Mg2In5 in No. 127 by DFT-r2SCAN -> bulk elastic modulus 45 GPa